At the PBEsol level, LuCu2In (Fm-3m) (on the lattice of LuAu2In) shows an e-ph coupling constant of 0.609 and an electron mean free path at room temperature of 5.434 nm.
At the SCAN+rVV10 level, CsCaCO₃F (P6̄m2) shows an E_form of -2.6 eV/atom.
According to HSE06, Ba₂HFCl₂ (P4̄m2) (remark: doubtful: it includes the strain energy of another functional's geometry) has an E_form of -2.6 eV/atom.
At the BEEF-vdW level, ZrPtS₂Se₂ (Pm) shows a volume of 24 Å³/atom.